Task: estimate the r2SCAN+rVV10 result for a free-standing (-111) film of 6 cation layers cut from monoclinic (P21/c) ZrO2 (bare, doped with 2 Lu for Zr and 1 O vacancy per 44 Å² cell, dopants in the middle layers) (remark: not checked against measurements).
Answer: mean effective coordination number (ECoN) of Lu 6.35, ⟨d<sub>bond</sub>⟩ of Lu 2.209 angstrom, average Bader charge on the lutetium atoms 2.12 e, closest Lu···Lu contact distance 4.03 angstrom, smallest separation between lutetium and a vacant oxygen site 2.22 angstrom and change in bond vectors far from the dopant atoms (mean) 0.07 angstrom

Q: What does ωB97M-V with measured sublimation enthalpies give for the reaction Cu(P(CH3)3)Cp(g) + 17/2 H2O2(g) → Cu(s) + P(CH3)3(g) + CO2(g) + 4 CO(g) + 11 H2O(g) (remark: this method missed its lab check)?
A: The change in enthalpy on reaction, ΔH, at 298 K is -25.47 eV.

Task: estimate the r2SCAN+rVV10 result for initially bare 4H-SiC(11-20), after adsorbing 14.9 HCl per nm² (1.07 nm² cell) (remark: a rebuilt layer, which a real surface needn't reach).
Answer: broken backbonds per supercell 10

Task: estimate the rev-vdW-DF2 result for interstitial O in the Ru(10-10) subsurface (weakest-bound of 10 O_ads per cell (14.4 nm⁻²) taken to its lowest-energy O_sub site ≤ 2.15 Å deep, the rest remaining O_ads) (remark: this method missed its lab check on pure metals; reference state: metastable, as a structure with a displaced host atom lies lower).
Answer: E<sub>rel</sub> with respect to O_ads 0.03 eV

Q: What does PBE0-D3(BJ)/SMD//B3LYP-D4 give for the aqueous cleavage of the Ge-O bond of Ge(OH)3-OSiH3 (a cluster model of SiGe's oxide) by oxalic acid (3 further explicit waters, etchant at 1 mol/L, associative path) (remark: this method missed its lab check)?
A: The ΔG<sub>PC</sub> relative to isolated reactants (T = 25 °C) is 15.4 kJ mol⁻¹.

Task: estimate the DFT-r2SCAN result for the Mg–vacancy pair moving on the B sublattice in zinc-blende boron nitride (path: the lowest for long-range travel, charge -4) (remark: the pair may not be bound; not checked against measurements).
Answer: E<sub>mig</sub> 3.19 eV, activation volume for migration (positive when the barrier increases with pressure) 0.7 Å^3, minimum ∂E<sub>m</sub>/∂ε<sub>biax</sub> over orientations, (001) plane, tensile strain positive -144 meV/%, rate of change of the diffusion barrier with equibiaxial tensile strain in the (001) plane, highest value over orientations 159 meV/%, lowest (signed) strain coefficient of the migration energy among orientations, under uniaxial tension along [110] -131 meV/% and max. dE_m/dε over orientations (uniaxial stress ∥ [110], tensile ε > 0) 92 meV/%

Q: What does r2SCAN on r2SCAN+rVV10 geometries give for the reaction Al-N + NH3 → Al-NH2 + H-N of one molecule with one Al-N bond in amorphous Al3O3N (at one 1.92 Å bond picked as typical, with the attacked Al bonded to 2 O and 2 N, and the leaving N to 4 Al at angles of 100°, 101° and 113° to the bond) (remark: not checked against measurements; a learned potential made the glass; other bonds change too; the search is unsure in glasses with a metal; includes a lasting rearrangement of the glass)?
A: The ΔE(free molecule + empty glass → pre-reaction complex) is 1.77 eV.

Q: What does ωB97X-D3(BJ) give for the formation of Ir(CO)<sub>4</sub> and HCl from IrH(CO)<sub>4</sub> and a free Cl atom via gas-phase abstraction?
A: The entropy of the doublet transition state relative to the separated reactants at 298 K and 1 bar is -105.4 J/(mol K) and the ZPE contribution to ΔH‡ relative to the separated reactants on the doublet surface is -6.1 kJ mol⁻¹.

Q: What does TASK on r2SCAN+rVV10 geometries give for 2H-MoS<sub>2</sub> (space group P63/mmc) with Fe replacing 4.17% of the Mo atoms (7.7×10²⁰ cm⁻³) (3D bulk layered phase, charge-neutral ordered dopants, undoped r2SCAN+rVV10 cell, mm2 dopant site, no spin-orbit) (remark: not checked against measurements; another form is close in energy, and other methods may prefer it; one dopant per cell can't show mixed charge states)?
A: The host-band free-carrier count per dopant is 0.00.

Q: What does DFT-HSE06 give for the Ta-Zn pair (Ta<sub>Sn</sub>–Zn<sub>Sn</sub>) in tetragonal rutile stannic oxide (charge +1, spin 1, about C1 symmetry, nucleus: Sn with 6 O at 2.02 to 2.21 Å, 3.69 Å from the atom with the most spin) (remark: the isotropic part lacks core polarization)?
A: The principal ¹¹⁹Sn hyperfine coupling constant of smallest magnitude is 55.9 MHz, the intermediate-magnitude principal value of the ¹¹⁹Sn hyperfine tensor is 58.5 MHz and the principal ¹¹⁹Sn hyperfine coupling constant of largest magnitude is 66.5 MHz.

Q: What does r2SCAN+rVV10 give for layered hexagonal (held flat) GaN with Be on 8.33% of the cation sites and Sn on 8.33% of the cation sites (stress-free, one quasi-random Ga40Be4Sn4N48 cell)?
A: The effective coordination number of nitrogen is 3.3 and the mean bond length of nitrogen atoms is 1.915 angstrom.

Task: estimate the PBEsol on r2SCAN geometries result for Bi on Ti's site in amorphous Ti47N33O20 (mean over sites) (remark: not checked against measurements; a learned potential made the glass; only 2 sites gave a value; sites were chosen for an easy hop of the host's atom).
Answer: defect-pair binding energy with a neighbouring V_Ti (positive: attractive, negative: repulsive) 0.41 eV

Task: estimate the PBE0-D3(BJ)/SMD//B3LYP-D4 result for the aqueous cleavage of the Ge-Ge bond of GeH2-Ge on an edge of a ten-atom cage cut from germanium and capped with H, as on a (100) face (a cluster model of germanium) by HF (with 3 extra explicit water molecules and 1 M etchant, via a direct route with no adduct, other than the lowest route identified) (remark: this method missed its lab check; ωB97M-V's barriers for Ge and SiGe are far above those from measured etch rates).
Answer: ΔG‡ at 25 °C (maximum rise in G from the reactants or any prior minimum) 170.6 kJ mol⁻¹

Task: estimate the DFT-HSE06 result for the Mg-vacancy pair (Mg<sub>Ti</sub>–V<sub>O</sub>) in rutile titania (charge -1, spin 1/2, about C1 symmetry, nucleus: Ti with 6 O at 1.91 to 2.03 Å, 3.53 Å from the atom with the most spin, mean of 2 alike) (remark: hardly checked against measurements for such a metal; much of the isotropic part may be the PAW potential's error; the orbital term is left out, and may be large).
Answer: isotropic part of the ⁴⁷Ti hyperfine tensor -2.21 MHz

Q: What does HSE06 on r2SCAN geometries give for an O atom (bonded to 3 In; 2.70 Å from the defect) at interstitial H (charge +1; as a hydroxyl; nearest metals In at 2.6 Å, In at 2.7 Å, In at 2.7 Å, In at 2.8 Å and In at 2.8 Å) in a-In-Zn-O (cation ratio In:Zn = 5:1) (remark: such values missed their lab check; a learned potential made the glass)?
A: The ¹⁷O quadrupole coupling constant (C_Q) is 5.14 MHz.

Task: estimate the r2SCAN+rVV10 result for the band of the O-H stretch of hydrogen-bonded OH bonded to Hf and Si (one mode per cell) at the reacting site before the step O-HfBr3* + NH3 → O-HfBr2(NH2)* + HBr (earlier: HfBr4 binds at O-H and loses Br as HBr) on α-cristobalite SiO<sub>2</sub>(101) slab bearing 4.9 single silanols (≡Si-OH) per square nanometer of surface (1.6 nm² surface cell) (remark: such values missed their lab check in r2SCAN+rVV10).
Answer: harmonic wavenumber 3511 cm^-1 and ω<sub>harm</sub> (D in place of H) 2557 cm^-1